Computed values

formula  space group  system  theory  remark  ionization potential [eV]
AgInGa4Te8  C2  (001) surface, ending in half a plane of Te over Ga, Te and Te, from the bulk band edges  hybrid DFT (HSE06)  -  5.08
tetragonal Cd2SnSiP4(110) surface  I-4, No. 82  terminated by P over CdSn, from the bulk band edges  DFT (r2SCAN)  -  5.46
spinel ZnCr2S4(100) surface  Fd-3m, No. 227  terminated by half a plane of Zn over 2 S, from the bulk band edges  DFT (r2SCAN)  -  6.20
tetragonal CaSeO4(112) surface  I41/a, No. 88  terminated by O over O, O and O, from the bulk band edges  hybrid DFT (HSE06)  -  9.22
triclinic CaLaFeSbO6(100) surface  P1, No. 1  terminated by 2 O over O, from the bulk band edges  hybrid DFT (HSE06)  -  4.74
post-titanite CaGe2O5(201) surface  -  terminated by O over CaGe2O2, from the bulk band edges  hybrid DFT (HSE06)  -  8.35
rhombohedral WTeO6(10-10) surface  R-3, No. 148  terminated by 2 O over WTeO2, from the bulk band edges  hybrid DFT (HSE06)  -  10.26
LiSiB6  Cmce  (110) surface, ending in B over B and LiSiB4, from the bulk band edges  DFT (r2SCAN)  -  4.80
defect chalcopyrite CdGa2Se4  I-4  (102) surface, ending in CdGa2Se3 over Se, from the bulk band edges  hybrid DFT (HSE06)  -  6.67
cubic CaTiF6(111) surface  Fm-3m, No. 225  terminated by half a plane of Ca over 3 F, from the bulk band edges  DFT (r2SCAN)  -  10.59
triclinic Ba4ZrN4(011) surface  P-1, No. 2  terminated by Ba over Ba and N, from the bulk band edges  DFT (r2SCAN)  The ionisation energy lies outside the usual range, so it may be wrong  1.69
orthorhombic C2H7N4NaO2(110) surface  Pnma, No. 62  terminated by H (out of H4N4) over H (out of NaCHO2), C (out of CHN2), half a plane of H, HN2 (out of CHN2), NaCO2 (out of NaCHO2), H, H3N4 (out of H4N4) and H, from the bulk band edges  r²SCAN+rVV10  -  6.74
thortveitite-type Zn2P2O7(11-1) surface  -  terminated by half a plane of O over half a plane of O and P, from the bulk band edges  DFT (r2SCAN)  -  9.16
monoclinic BiSnBS4(10-1) surface  P21, No. 4  terminated by SnS over 2 S, from the bulk band edges  hybrid DFT (HSE06)  -  5.49
triclinic IrP3O9(01-1) surface  P-1, No. 2  terminated by O over P, from the bulk band edges  DFT (r2SCAN)  -  7.59
orthorhombic BeGeAsP(011) surface  I212121, No. 24  terminated by half a plane of As over Be, from the bulk band edges  hybrid DFT (HSE06)  -  4.93
double perovskite Sr2CaIrO6(10-1) surface  -  terminated by O over O and O, from the bulk band edges  hybrid DFT (HSE06)  -  6.44
Sn2O(CN2)  Pccn  (100) surface, ending in half a plane of N over half a plane of C, Sn, half a plane of N and O, from the bulk band edges  hybrid DFT (HSE06)  -  5.37
monoclinic Co(BF4)F(110) surface  C2/c, No. 15  terminated by F over BF, from the bulk band edges  hybrid DFT (HSE06)  -  9.16
SrBi2Ta2O9  Aea2  (010) surface, ending in half a plane of O over Ta, from the bulk band edges  hybrid DFT (HSE06)  -  9.43
cubic Cs2PtH6(331) surface  Fm-3m, No. 225  terminated by 2 H over Cs, from the bulk band edges  hybrid DFT (HSE06)  -  5.97
tetragonal Ag3InAl2Se6(105) surface  I-4, No. 82  terminated by AlSe over Se, from the bulk band edges  r²SCAN+rVV10  -  5.94
beta-Ca3Al2N4(101) surface  -  terminated by Al over N, from the bulk band edges  hybrid DFT (HSE06)  -  3.54
orthorhombic GaNb3O9(210) surface  Pmc21, No. 26  terminated by 2 O over O, from the bulk band edges  hybrid DFT (HSE06)  -  8.71